Simulation summary

When interstitial H near the interface of amorphous Al2O3 on amorphous InGaZnO4 (6.5 Å into the amorphous InGaZnO4 from interface 2, bonded to 1 O at charge +1, bonded to 2 Zn at charge -1) is calculated with HSE06 (remark: one site in one model; shallow levels aren't counted), the stable charge across the gap of amorphous InGaZnO4 is 1 e. When missing O atom with F added, near the boundary of amorphous SiO₂ on amorphous InGaZnO₄ (model 2) (2.1 Å from interface 2 on the amorphous InGaZnO₄ side) is calculated with r²SCAN (remark: one site in one model; shallow levels aren't counted), the stable charge across the gap of amorphous InGaZnO4 is 1 e. When an O vacancy with added F near the interface of amorphous HfO2 on amorphous InGaZnO4 (1.9 Å into the amorphous HfO2 from interface 1) is calculated with HSE06 (remark: one site in one model; shallow levels aren't counted), the stable charge across the gap of amorphous InGaZnO4 is 1 e.